Ni3B on AlGaN2(10-10) | r2SCAN with HSE06 band edges (remark: this method failed its lab check) | barrier height Φ_Bn 2.08 eV | barrier height Φ_Bp 2.10 eV
Si→Sn substitution at the TiSi(001)/Si(111) junction interface, 0.49×10¹⁴ per cm² | r2SCAN meta-GGA (remark: the contact is strongly strained; an idealized interface; this method failed its lab check) | segregation energy from bulk Si -0.46 eV | interface segregation energy with respect to a bulk-like site in TiSi -1.16 eV
In0.8125Al0.1875As0.5P0.5/In0.9375Ga0.0625P heterojunction, (001) orientation, at the in-plane lattice constant of InP | HSE06+SOC | conduction-band edge of In0.9375Ga0.0625P above that of In0.8125Al0.1875As0.5P0.5 -0.025 eV | valence-band edge of In0.8125Al0.1875As0.5P0.5 above that of In0.9375Ga0.0625P 0.144 eV | calculated energy gap of In0.8125Al0.1875As0.5P0.5 1.245 eV | calculated energy gap of In0.9375Ga0.0625P 1.365 eV
Pm-3m ScPt3(111) on P-3m1 Ba5Ta4O15(0001) | r2SCAN+rVV10 with HSE06 band edges (remark: this method failed a lab check: a barrier's change between two metals on one substrate) | barrier height Φ_Bn 0.30 eV | barrier height Φ_Bp 4.05 eV
CaAgP(10-10) [P-62m]/CaTiSiO5(100) [P21/c] interface | r2SCAN+rVV10 | work of separation W_sep 0.96 J/m^2 | shortest interatomic distance across the interface 2.29 Å | interfacial dipole -0.59 eV
FeSi(110) [P213]/TaRuSb(110) [F-43m] interface | r2SCAN+rVV10 | work of separation W_sep 4.47 J/m^2 | shortest interatomic distance across the interface 2.40 Å | interfacial dipole 1.47 eV
Ag2F(01-11) [P-3m1]/CaMg2Sb2(0001) [P-3m1] interface | r2SCAN+rVV10 | shortest interatomic distance across the interface 1.88 Å | interfacial dipole 0.91 eV
Ca0.5Pb0.5Sn0.75Ti0.25O3/KTa0.75Nb0.25O3 heterojunction, (001) orientation, at the in-plane lattice constant of KTa0.75Nb0.25O3 | a dielectric-dependent hybrid+SOC (remark: this method failed a lab check: barrier for electrons) | conduction-band edge of KTa0.75Nb0.25O3 above that of Ca0.5Pb0.5Sn0.75Ti0.25O3 -1.152 eV
ZnSe2(110) [Pa-3] on LaYO3(001) [Pnma] | r2SCAN+rVV10 with HSE06 band edges | valence-band edge of ZnSe2 above that of LaYO3 1.75 eV | conduction-band edge of ZnSe2 above that of LaYO3 -2.96 eV
Si→Al substitution at the TiSi(101)/Si(001) junction interface, 1.69×10¹⁴ per cm² | HSE06 hybrid DFT (remark: an idealized interface; the same calculation in r2SCAN failed its lab check) | segregation energy from bulk Si -1.43 eV | interface segregation energy with respect to a bulk-like site in TiSi -1.01 eV | site energy inside TiSi with respect to that inside Si -0.41 eV | electron barrier change due to interface doping, Φ_Bn(doped) − Φ_Bn(clean) 0.10 eV
crystalline Ir/a-Al2O3 interface, interfacial oxygen 2 nm⁻² | r2SCAN meta-GGA (remark: a learned potential made the glass; this method failed its lab check) | metal gate effective work function 5.614 eV
Ge(111)–ZrZn2 interface | r2SCAN with HSE06 band edges (remark: this method failed its lab check) | barrier height Φ_Bn 0.40 eV | barrier height Φ_Bp 0.25 eV
GaP(110) [F-43m] on La2Hf2O7(110) [Fd-3m] | r2SCAN+rVV10 with HSE06 band edges | valence-band edge of GaP above that of La2Hf2O7 2.62 eV | conduction-band edge of GaP above that of La2Hf2O7 -1.07 eV
largely disordered AlZr/a-ZrO2 interface, interfacial oxygen 4.5 nm⁻² | r2SCAN meta-GGA (remark: a learned potential made the glass) | work function Φ of the detached electrode 3.645 eV
HoAs(100) [Fm-3m]/HfO2(001) [P42/nmc] interface | r2SCAN+rVV10 (remark: this method failed a lab check: work of separation) | work of separation W_sep 0.87 J/m^2
TaN(10-10) [P-6m2]/PtF4(100) [Fdd2] interface | r2SCAN+rVV10 (remark: this method failed a lab check: work of separation) | work of separation W_sep 1.22 J/m^2